Calculated properties

Compound & Space group & System & Functional & Remark & Result \\
\hline
Cr2WPt & Ama2 & - & r2SCAN & - & net magnetization 0.54 Bohr magnetons per atom \\
La$_3$Pd$_2$Ge$_2$ & Immm, #71 & - & r2SCAN+D3(BJ)+SOC & - & electronic density of states near the Fermi level (within about 0.4 eV) 0.716 states/eV per atom \\
TbFe4Al8 & I4/mmm & - & PBEsol & - & lattice parameter along the a axis 8.613 Å; cell parameter along the c axis 4.960 Å \\
hP16-WB$_3$ & - & W$_{\mathrm{i}}^{0}$, simulation box of 48 atoms & OFR2 & - & electronic density of states near the Fermi level (within about 0.4 eV) 0.232 states/eV per atom \\
(100) BeCd$_3$S$_4$ surface & I-42m, #121 & 8.4-Å-thick slab & LDA & - & conduction band minimum below the vacuum level 5.58 eV \\
Sc4Rh2AuCu & R-3m & (10-10) surface, 4.0 Å film & PBEsol & - & work function φ 3.25 eV \\
Sc6As2PSb3 & C2/m & - & r2SCAN+SOC & - & electronic density of states near the Fermi level (within about 0.4 eV) 0.184 states/eV per atom; ΔH$_{mix}$ relative to Sc$_2$AsSb (R-3m) and Sc$_2$PSb (R-3m) 1.676 meV/atom \\
(110) HfZrAuAg surface & P4mm, #99 & 12.2-Å-thick slab & HSE06 & doubtful: it includes the strain energy of another functional's geometry & E$_{surf}$ 1.63 J/m² \\
Ag$_2$GeS$_2$Se & Cmc2$_1$, #36 & - & PBEsol & - & G$_H$ 15.99 GPa; VRH-averaged elastic modulus E 44.14 GPa; isotropic Poisson ratio (VRH) 0.380; longitudinal sound velocity v$_l$ (polycrystalline) 3.966 km s⁻¹; speed of sound (shear waves, polycrystal) 1.745 km s⁻¹ \\
CoSn$_2$ & I4/mcm, #140 & Cr$_{\mathrm{Co}}$, site fraction 1/8 & MACE-MPA-0 (machine-learned potential) & - & substitution energy 0.76 eV \\
AuBi$_2$Sb & R-3m, #166 & - & HSE12 & - & electronic density of states near the Fermi level (within about 0.4 eV) 0.391 states/eV per atom \\
YIn2SnSe4 & P2/m & neutral Sn-on-In antisite (site 1 of 2), 32-atom cell, from the pure elements & HSE06 & doubtful: it includes the strain energy of another functional's geometry & ΔE$_f$ -0.09 eV \\
Fe$_{15}$GaGe$_4$ & P4/mmm, #123 & - & PBEsol & - & bulk modulus B 209 GPa \\
(100) HfNb$_2$CN$_2$ surface & I4mm, #107 & 9.4-Å-thick slab & HISS & doubtful: it includes the strain energy of another functional's geometry & E$_{surf}$ 3.03 J/m² \\
Ge$_2$C & P2$_1$, #4 & Va$_{\mathrm{Ge}}^{0}$ (next to 4 Ge), 24-atom supercell, Ge-rich conditions & PET-MAD-S 1.6 (machine-learned potential) & - & ΔE$_f$ 0.48 eV \\
(010) Mg$_2$Zn$_3$SSe$_4$ surface & Cm, #8 & 8.1-Å-thick slab & HSE06 & - & conduction band minimum below the vacuum level 3.29 eV \\
KBC4N4 & I41/a & neutral K vacancy, 40-atom cell & PBEsol & - & total spin moment per cell 1 μB; highest spin magnetic moment among all atomic sites 0.030 μB \\
Cr$_2$B & - & (010)-oriented film, ~7 Å thick, outermost Cr replaced by Fe & r2SCAN & doubtful & net magnetization 0.46 Bohr magnetons per atom \\
Si2Te3 & - & Al substituting for Si (4-fold site) in a sheet, 1 in 16 & HSE06 & - & work function φ 4.87 eV \\
(11-20) Hf$_2$CSb surface & R-3m, #166 & 6.8-Å-thick slab & r2SCAN & - & work function φ 3.97 eV \\
Ti$_2$MoFe & P4/mmm, #123 & - & r2SCAN & - & volume per atom 14.2 A^3/atom \\
Ba3Fe3Si2TaO14 & P321 & neutral Ba vacancy, 46-atom cell & BEEF-vdW & not the ground state & total spin moment per cell 28 μB; highest spin magnetic moment among all atomic sites 3.901 μB \\
Ba2Au3Sn4Ge & P-4m2 & neutral Sn-on-Au antisite (5-fold site), 30-atom cell, from the pure elements & PBEsol & - & ΔE$_f$ 0.80 eV \\
(010) FeCo$_3$Pt surface & P2$_1$/m, #11 & 5.4-Å-thick slab & r2SCAN & - & work function φ 4.60 eV \\
GaAlBP$_3$ & P3m1, #156 & B$_{\mathrm{Ga}}^{0}$, supercell size: 54 atoms, reference: pure elements & PET-OMat-S (machine-learned potential) & - & ΔE$_f$ 0.26 eV \\
Fe$_3$Al & Fm-3m, #225 & Hg$_{\mathrm{Al}}$, site fraction 1/8 & r2SCAN & - & electronic density of states near the Fermi level (within about 0.4 eV) 0.746 states/eV per atom; spin polarization near E$_F$ -54.97 %; total spin moment per cell 60.71 μB; highest spin magnetic moment among all atomic sites 2.705 μB \\
(010) MgCdSSe surface & Cm, #8 & 6.3-Å-thick slab & PBEsol & - & conduction band minimum below the vacuum level 3.69 eV \\
Zr$_4$CrZn$_3$ & P4/mmm, #123 & - & PBEsol & - & wavenumber of the lowest-lying optical phonon at the Brillouin zone centre (negative if imaginary) 59.51 cm^-1 \\
AgIn$_5$Sb & I4mm, #107 & - & PBEsol & - & electronic density of states near the Fermi level (within about 0.2 eV) 0.472 states/eV per atom \\
Ga$_2$TeS$_4$ & C2/m, #12 & - & LDA & - & volume per atom 21.8 A^3/atom \\
Al$_5$AsSe$_4$ & Immm, #71 & - & optB88-vdW & - & volume per atom 20.2 A^3/atom \\
(010) MgRhSi$_2$ surface & Cmcm, #63 & 17.9-Å-thick slab & HSE12s & - & electronic density of states near the Fermi level (within about 0.2 eV) 0.196 states/eV per atom \\